When Be₃AuIr₂ (#123) is calculated with r2SCAN, the volume is 11.5 Å³/atom.
We ran r2SCAN on RbK₃S₂O₈ (#164) and found that its electron density of states mass is 0.65 m_e, its effective density of conduction states at 300 K is 1.3e+19 per cm³, its distance to the next conduction band is 2.12 eV, its hole mass is 11 m_e, its hole density of states mass is 13 m_e and its effective density of valence states at 300 K is 1.2e+21 per cm³.
We ran r2SCAN+U on VTaO₄ (#13) and found that its quadrupole coupling size (V) is 10.1 MHz and its highest NQR line (V) is 2.15 MHz.
When SnBa₂S₄ (#33) is calculated with r2SCAN+rVV10, the band centre from the valence band top (filled shells, S 3p) is -1.38 eV.
When Co2Ni5Ir (Immm) is calculated with r2SCAN, the interband ε2 (0.5 eV) is 103, the interband ε2 (0.75 eV) is 74, the interband ε2 (1 eV) is 49, the interband ε2 (1.25 eV) is 43, the interband ε2 (1.5 eV) is 43 and the interband ε2 (2 eV) is 30.
We ran r2SCAN on Pd6Ge2S (P-62m) and found that its electrons per atom (filled shells, Pd 4d) is 9.3, its band centre from the Fermi level (filled shells, Pd 4d) is -3.37 eV, its electrons per atom (filled shells, Ge 4s) is 1.4, its band centre from the Fermi level (filled shells, Ge 4s) is -9.59 eV, its electrons per atom (filled shells, Ge 4p) is 2.6 and its band centre from the Fermi level (filled shells, Ge 4p) is -4.52 eV.
When SnBaS₃ (#15) is calculated with r2SCAN + SOC, the valence spin splitting is 0.00 meV, the valence spin splitting coefficient α is 0.00 eV Å, the conduction spin splitting is 0.00 meV and the conduction spin splitting coefficient α is 0.00 eV Å.
We ran r2SCAN+rVV10 shifted to the HSE06 gap on Sn₃Rb₂Cl₈ (#12) and found that its onset of direct absorption at 1 per μm is 3.77 eV, its calculated onset above band gap is 0.16 eV, its onset of direct absorption at 10 per μm is 4.14 eV, its direct absorption at 589 nm is 0.00 per μm and its efficiency of an ideal solar cell 0.5 μm thick by direct absorption is 0.3 %.
When RhTi2Te4 (C2/m) is calculated with HSE06, the calculated band gap is 0.00 eV.
When pyrochlore Ru₂In₂O₇ is calculated with HSE06, the calculated least direct gap is 1.91 eV.
When Sr3Sn2 (P43212) is calculated with HSE06, the calculated band gap is 0.58 eV.
We ran r2SCAN on Cu₃SbS₄ (#215) and found that its interband ε2 (3 eV) is 6.8 and its interband ε2 (5 eV) is 7.5.
We ran r2SCAN on Ir₄VLa₂Si₃ (#115) and found that its net moment is 0.00 μB/atom.
We ran r2SCAN+rVV10 on Rb3SnBr6 (R-3) and found that its field gradient Vzz (Rb) is -2.81 ×10²¹ V/m², its field gradient's asymmetry (Rb) is 0.54, its quadrupole coupling size (Rb) is 9.07 MHz and its highest NQR line (Rb) is 4.75 MHz.
We ran r2SCAN+U on NaNp2Cl8 (C2/m) and found that its energy of formation is -2.18 eV/atom.
We ran r2SCAN on Mg3PdGa (Pmmn) and found that its elastic constant (C11) is 130 GPa, its elastic constant (C12) is 30.7 GPa, its elastic constant (C13) is 54.9 GPa, its elastic constant (C22) is 92.8 GPa, its elastic constant (C23) is 49.0 GPa and its elastic constant (C33) is 116 GPa.